Computed values

[ωB97M-V//ωB97X-D3(BJ)] gas-phase dissociative ionization e⁻ + SnH(OMe) → SnH + OCH3⁺ (rearranged) + 2 e⁻ (remark: not checked against measurements): thermochemical threshold energy at 0 K = 10.39 eV
[DD-r2SCAN] BN in F-43m, #216, nitrogen vacancy, energetically preferred configuration in each charge state (remark: not checked against measurements): lowest principal value of the elastic dipole (positive if it expands the crystal) (charge 0) = -8.7 eV, middle principal value of the elastic dipole (positive if it expands the crystal) (charge 0) = -8.7 eV, highest principal value of the elastic dipole (positive if it expands the crystal) (charge 0) = 8.0 eV
[DFT (LDA)] anatase-phase TiO2 with 2 Mg substituted for Ti and 2 O atoms removed in a cell of 8 formula units, most stable of the configurations tested, unstressed, P21 space group, axes in the ideal anatase setting with a ≤ b (remark: the same calculation in r2SCAN+rVV10 missed its lab check; the anatase cell is probably only metastable; the anatase cell is partly reconstructed): soft-mode frequency along a = 428 cm-1, soft-mode frequency along b = 175 cm-1, soft-mode frequency along c = 340 cm-1, soft-mode share of the ionic permittivity along a = 0.19, soft-mode share of the ionic permittivity along b = 0.12, soft-mode share of the ionic permittivity along c = 0.18
[CCSD(T)//ωB97X-D3(BJ)] gas-phase formation of PtClI(CO)2 and HCl from PtCl2(CO)2 and HI by protonolysis (remark: the same calculation in ωB97M-V missed its lab check on activation energies; its basis overbinds saddles with such heavy atoms, so the barrier is probably too low): activation enthalpy at 298 K (from separated reactants, singlet path) = 51.9 kJ/mol
[PBEsol on HSE06 geometries] beta-Ga2O3, interstitial oxygen, charge +1, spin 1/2, about C1 symmetry, nucleus: Ga with 6 O at 1.90 to 2.03 Å, 2.0 Å from the atom with the most spin: quadrupole coupling eQVzz/h of ⁶⁹Ga = -5.22 MHz, net spin on the atom (in its Voronoi cell) = 0.002 electrons
[ωB97X-D3(BJ)] transition state for the gas-phase abstraction reaction ZnCl2 + SiCl3 → ZnCl + SiCl4, doublet-state reaction: Zn-Cl distance (breaking bond) = 2.39 Å, Zn-Cl Mayer bond order (breaking bond) = 0.51, Si-Cl distance (forming bond) = 2.29 Å, Si-Cl Mayer bond order (forming bond) = 0.71
[optB88-vdW//r2SCAN+rVV10] clean W(110), Mo(CO)6 adsorbed on a full inhibitor layer of butyl(dimethylamino)dimethylsilane (bound by SiMe2(nBu)(NMe2) → SiC8H20N* + ½ H2; 2.0 per nm²), surface cell area 1.48 nm² (remark: not checked against measurements; it binds more strongly between the inhibitors): molecular adsorption energy (negative if bound) = -0.73 eV
[r2SCAN+rVV10] amorphous Si2N2O, one N2 molecule, at one cell's bottleneck, in a ring of 5 Si, 4 N and 1 O atoms, centred 1.04 Å from the nearest atom of the undisturbed glass, closest contact N to O 2.19 Å (remark: a learned potential made the glass; for the intact gas, which may also react with the glass): length of the hop over the barrier = 6.2 Å, largest net move of an atom of the glass in the hop over the barrier = 0.5 Å, barrier of that single hop from its shallower side (at coarser settings) = 4.10 eV, barrier of that single hop from its deeper side (at coarser settings) = 4.75 eV
[DFT-r2SCAN] Cu-Al compound CuAl2 in I4/mcm, #140, interstitial carbon diffusion, rate-limiting transition state for 3D diffusion, C with 2 Al and 2 Cu neighbors: vibrational energy ħω of C in the fixed host (lower of two modes across the path) = 50 meV, vibrational energy ħω of C in the fixed host (higher of two modes across the path) = 102 meV
[r2SCAN+rVV10] AlMe2Cl adsorbed on bare Si(100), with buckled dimers (p(2×2)), molecularly adsorbed at 0.85 per nm² (remark: partly dissociated, with a bond stretched by over 18%; at best metastable, as a reacted form is lower in r2SCAN+rVV10): net Bader charge on the adsorbate = -0.05 e, vacuum level shift on adsorption = -0.12 eV
[r2SCAN with HSE06 band edges] tetragonal BaTiO3, phosphorus dopant on an oxygen site, 1b site, CN = 2 (Ti), d_avg = 2.05 Å (remark: the perfect host is probably unstable at 0 K; such peaks were too low in GaN; this method missed its lab check on levels): emission peak if radiative (hole capture at charge -1) = 1.47 eV
[harmonic transition-state theory on r2SCAN+rVV10//rev-vdW-DF2] the reaction CCCCC* → CCC* + C2* on Al-terminated γ-TiAl(110) (remark: the same calculation in rev-vdW-DF2 missed its lab check on barriers; the saddle has no imaginary mode on a rigid slab; the barrier may be too low, as DFT didn't follow the whole path; the slab's lower magnetic state isn't used): log10 of the forward rate constant in s⁻¹ (200 °C) = -0.8, log10 of the forward rate constant in s⁻¹ (300 °C) = 1.7, log10 of the forward rate constant in s⁻¹ (400 °C) = 3.4, log10 of the backward rate constant in s⁻¹ (300 °C, per site at unit coverages) = 2.3
[RPBE//rev-vdW-DF2] Ru(CO)2 adsorbed on Ru(10-11) (remark: the same calculation in rev-vdW-DF2 missed its lab check): formation energy (against Ru(s), CH4(g), H2O(g) and H2(g)) = 3.13 eV
[scalar-relativistic Hartree-Fock] an isolated pair of neutral Sr and Zr atoms, lowest electronic state found, relative to the separate atoms (remark: not checked against measurements): interaction energy (1.3 Å apart) = 65.96 eV, interaction energy (1.4 Å apart) = 45.64 eV, interaction energy (1.5 Å apart) = 31.92 eV, interaction energy (1.6 Å apart) = 22.51 eV, interaction energy (1.8 Å apart) = 11.46 eV, interaction energy (2 Å apart) = 6.028 eV
[DFT-HSE06] baddeleyite-type HfO2, gold dopant on a hafnium site, total magnetic moment 1 μB for q = -4 and 0 μB for q = -5 (remark: it has rearranged away from the named sites; one charge is never the lowest (negative U); an unsure charge correction; such barriers missed their lab check, and real ones can be far lower): classical capture barrier from the configuration-coordinate curves (electron capture at charge -4) = 0.00 eV, Marcus capture barrier (electron capture at charge -4) = 0.01 eV
[scalar-relativistic PBE0] an isolated pair of neutral F and La atoms, lowest electronic state found, classical scattering by the repulsive part of the potential, by centre-of-mass energy (remark: not checked against measurements; the basis may hold a barely bound electron too tightly): momentum-transfer cross section (at 3000 eV) = 0.464 Å²